According to ωB97M-V//ωB97X-D3(BJ), the product complex of the gas-phase reaction Hf(CH3CH(CH3)O)4 + SiH3OH → Hf(CH3CH(CH3)O)3(OSiH3) + CH3CH(CH3)OH (singlet; second reactant: a molecular model of a lone silanol, in its smallest model; surface modeled: silica) (remark: not checked against measurements) has an enthalpy relative to the separated reactants at 298 K of -89.5 kJ mol⁻¹.
At the HSE06 on r²SCAN geometries level, an O atom (bonded to 2 In and 2 Zn; 3.68 Å from the defect) at an O vacancy holding two H (charge 0; as two H on metals; the missing O was bonded to 2 In and 1 Ga; nearest metals Ga at 1.9 Å, In at 2.0 Å, In at 2.5 Å, Zn at 3.1 Å and Ga at 3.4 Å) in amorphous InGaZnO4 (cooled at 3 K/ps) (remark: such values missed their lab check; a learned potential made the glass) shows a ¹⁷O C_Q of -1.70 MHz.
At the r²SCAN+rVV10//rev-vdW-DF2 level, the reaction BI3* → BI2* + I* on Mo(110) precovered with 23.2 B per nm² (1.12 nm² cell) (remark: not checked against measurements; an adsorbed state may be short-lived) shows a reaction energy with each species adsorbed separately of -0.70 eV.
At the r²SCAN ΔSCF on r²SCAN+rVV10 geometries level, an N atom (in C7H10HfN; bonded to 2 C and Hf; accepting an H bond from O) of the adsorbed product of the step O-Hf(C5H5)(NMe2)2* → O-Hf(C5H5)(NMeCH2)* + HNMe2 (earlier: HfCp(NMe2)3 binds at O-H and loses NMe2 as HNMe2) on α-cristobalite SiO2(101) with 4.9 single silanols per nm² (coverage 0.61 per nm²) (remark: not checked against measurements; the product may have lower forms) shows a ΔEB(N 1s) relative to N bound to one Hf and 2 C in gaseous (C5H5)Hf[N(CH3)2]3 of -0.24 eV, an initial-state contribution to the N 1s core-level shift relative to N bonded to 2 C and Hf in gas-phase HfCp(NMe2)3 of 0.33 eV and a ΔBE_final(N 1s) (screening term, vs N bonded to 2 C and Hf in gas-phase HfCp(NMe2)3) of -0.57 eV.
At the r²SCAN on r²SCAN+rVV10 geometries level, a surface O atom (bonded to 4 Hf; 3.5 Å below the surface's top heavy atom) of a-HfO2 (6.7 OH/nm²) (remark: one small patch, and a learned potential made the glass) shows an initial-state Bader charge of O (no core hole) of -1.30 e and a QTAIM charge of O in the presence of the core hole, including the hole's charge of -0.80 e.
According to r²SCAN, Y3Ge4 (Cmcm) (structure optimized with r2SCAN, axes chosen so that c > b > a) has a ρ₀λ product along a (constant mean free path approximation) of 24.8 ×10⁻¹⁶ Ω m², a ρ₀λ product along b (constant mean free path approximation) of 39.8 ×10⁻¹⁶ Ω m², a ρ₀λ product along c (constant mean free path approximation) of 26.7 ×10⁻¹⁶ Ω m² and a ρ0λ from the directionally averaged conductivity in the constant-mean-free-path approximation of 29.1 ×10⁻¹⁶ Ω m².
At the a collision-limit estimate on ωB97M(2)//PBE0-D3(BJ) level, the gas-phase reaction SbH2Cl → SbH2 + Cl (remark: not checked against measurements) shows a log₁₀ of the upper-bound high-pressure-limit rate coefficient in s⁻¹ at 200 °C of -18.6, a log₁₀ of the upper-bound high-pressure-limit rate coefficient in s⁻¹ at 300 °C of -12.6 and a log₁₀ of the upper-bound high-pressure-limit rate coefficient in s⁻¹ at 400 °C of -8.3.
According to r²SCAN+rVV10, Ca and Hf co-doped wurtzite GaN (16.7% and 16.7% of cation sites, respectively) (zero stress, one Ga32Ca8Hf8N48 special quasirandom structure (SQS)) has a mean in-plane Born effective charge of Ga (plane normal to c) of 2.72 e, a mean Z*zz of Ga (z ∥ c) of 2.80 e, a mean in-plane Born effective charge of Ca (plane normal to c) of 2.19 e, a mean Z*zz of Ca (z ∥ c) of 2.30 e, a mean in-plane Born effective charge of Hf (plane normal to c) of 3.48 e and a mean Z*zz of Hf (z ∥ c) of 3.84 e.
According to r²SCAN, interstitial hydrogen in amorphous indium tungsten oxide (In:W = 14:1) (156-atom supercell, sample 1, EF at the CBM, referenced to ½H2) (remark: a learned potential made the glass; not checked against measurements) has a formation energy of the energetically most favourable site, charge +1 of -1.58 eV and a lowest formation energy over sites at charge -1, considering only hydride configurations at -1 of 1.15 eV.
According to RPBE at r²SCAN's lattice, N on the Ga site in GaN (charge +1, C3v symmetry, local vibrational mode: the 3rd highest of 5, mostly of atoms other than the defect's N, in a phonon gap) (remark: its lab check passed, but had no case like this) has a harm. freq. of 460 1/cm.
At the HSE06 (partly with r²SCAN force constants) + T-matrix and Boltzmann transport level, a substitutional N dopant in cubic diamond (C) (1×10²⁰ cm⁻³ of defects in the -1 charge state, neglecting phonon-carrier scattering) (remark: the same calculation in r2SCAN missed its lab check on dopants that give free carriers; from a small supercell, whose images affect the defect strongly) shows a phonon thermal conductivity at 300 K with the defect's mass mismatch but unchanged force constants of 2500 W/mK and a lattice thermal conductivity κL at 300 K including only the force-constant perturbation of the defect of 1060 W/mK.
According to r²SCAN+rVV10, CaTiO3 crystallized in a perovskite lattice ((001) film at +2% biaxial strain, space group Pmn21, pseudocubic axes a ≤ b) (remark: not checked against measurements; the cell is polar, so this may be a frozen ferroelectric's response) has an ionic contribution to the polarization based on formal charges of 19.1 μC cm⁻².
According to a mean-field microkinetic model on rev-vdW-DF2 (worse than guessing on published processes), two-step (AB) thermal ALD of Rh on single-crystal Rh(111), A = Rh(CH2CHCH2)(CO)2, B = O3 (doses: 10 Pa for 2 s then 100 Pa for 10 s, with 5 s purges) (remark: this model missed its lab check; depends on steps whose barriers are unknown; the model has no sink for the precursor's carbon, so any that stays limits growth; rests on which adsorbates are assumed to crowd each other; the precursor may go on decomposing, so the real window may end far lower; the film may be impure) has a lower limit of the ALD temperature window (scanned from 50 to 400 °C) of 175 °C.
At the RPBE level, the (31-43) twin boundary in hcp Ti (remark: not checked against measurements; may depend on the cell's size; the boundary is a wide layer) shows a work of separation (W_sep) of 3.06 J m⁻².
At the PBE0-D3(BJ)//ωB97X-D3(BJ) level, the gas-phase ion-pair formation e⁻ + CF2Cl2 → CF2Cl⁺ + Cl⁻ + e⁻ (remark: not checked against measurements) shows a reaction threshold energy from thermochemistry at 0 K of 8.39 eV.
At the HSE06 ΔSCF on r²SCAN+rVV10 geometries level, a C atom (in CH3; bonded to 3 H, and to O of the surface) of reacted CH2 (turned into CH3 (with H from the slab, on O)) on hydroxylated α-Al2O3(0001) surface with 15.3 bridging OH groups per nm² (surface coverage 0.73 nm⁻²) (remark: other products may be lower) shows a C 1s core-level binding energy (CLBE, from the surface's pre-adsorption vacuum level, aligned to one measured peak) of 290.30 eV.
According to r²SCAN, Al on Zr's site next to interstitial H in monoclinic ZrO2 (P21/c) (charge 0, C1 symmetry, local vibrational mode: the highest of 2, mainly a stretch of O-H) has a change in harmonic wavenumber upon deuteration at the defect's H site of -995.5 1/cm, a harmonic H/D frequency ratio with the defect's H replaced by D of 1.376 and a ¹⁶O → ¹⁸O isotope shift of the harmonic frequency for an O atom 0.97 Å from the defect H atom of -11.2 1/cm.
According to r²SCAN + transition-state theory with r²SCAN vibrations, Zr-Al divacancy in ZrAl (Cmcm) (remark: this method missed its lab check on diffusion in compounds; a lower path may exist; uses lower magnetic states in which it wasn't relaxed) has a lg D of the migrating defect in the [100] direction (a axis), D in cm² s⁻¹, 300 °C of -10.5.
According to transition-state theory on rev-vdW-DF2//r²SCAN+rVV10, (cyclopentadienyl)tris(dimethylamido)hafnium adsorbed on a full inhibitor layer of C6H6 (bound by C6H6 → C6H6*; 2.5 per nm²) on bare Ru(0001) (1.57 nm² cell, gas at 10 Pa) (remark: not checked against measurements; with estimated vibrations) has a log10 θeq of the intact molecule at 250 °C, neglecting reactions of -9.4.
At the rev-vdW-DF2 level, the reaction CH3N(CH)NH2* → CH3NCH* + NH2* on Co(0001) (remark: not checked against measurements) shows a reaction energy with each species adsorbed separately of -1.55 eV.
According to r²SCAN ΔSCF, a Zn atom (neighbours O at 1.97, 1.98 and 2.01 Å; H at 1.67 Å; nearest metal Zn at 2.69 Å; 1.67 Å from the defect) at interstitial H (charge -1; as H on metal; nearest metals Zn at 1.7 Å, Zn at 1.7 Å, Zn at 2.6 Å, Zn at 2.6 Å and Zn at 2.7 Å) in amorphous In-Zn oxide (In:Zn = 1:3) (remark: not checked against measurements; a learned potential made the glass; usually not the lowest form at this charge; without the cell's charged background, about 0.2 eV higher per unit of positive charge) has a Zn 2p core-level shift (CLS) from the mean Zn binding energy in the pristine film of 0.11 eV.
At the HSE level, Y replacing La in hexagonal La2O3 (net spin moment: 0 μB for charge 0, 1 μB for charge -1) (remark: the host also self-traps holes; such energies were too low in their lab check) shows a vertical optical emission energy, defect to valence band, charge -1 before capture of 4.04 eV.
At the r²SCAN level, Zn and Ti co-doped wurtzite GaN (16.7% and 16.7% of cation sites, respectively) ((0001) film, -2% biaxial strain, one Ga32Zn8Ti8N48 SQS) (remark: not checked against measurements) shows an electromechanical coupling factor kt² of 0.7 %.
At the r²SCAN+rVV10 level, the reaction Si-H + H2O → Si-OH + H2 of one molecule with one Si-H bond in hydrogenated amorphous silicon carbonitride (SiCN:H) with 21% H (modelled as Si46N32C26H28) (at one 1.46 Å bond picked as typical, with the attacked Si bonded to 1 H and 3 N, and the leaving H to 1 Si) (remark: this method missed its lab check on reaction energies; the glass is a bond-switching model; this glass's gap and easiest reactions may be those of defects) shows a ΔE_rxn (vs. free molecule + empty glass, by-product removed to the gas phase, negative = favourable) of -0.83 eV.